Simulation summary

Gd7Ti5O20 (space group #6); r2SCAN; calculated VBM–CBM gap: 0.48 eV
NiCo4Te10 (space group #12); r2SCAN; cell volume per atom: 22.6 Å³ per atom
(20-3)-oriented Ni11Mn3O16 surface (space group #12); r2SCAN+U (remark: may be polar); surface energy per unit area: 1.47 J/m2
Bi2Sc3SbO12 (space group P2/c), (13-1) surface; r2SCAN+rVV10; ionization potential (semilocal DFT): 7.83 eV; χ (semilocal DFT): 5.93 eV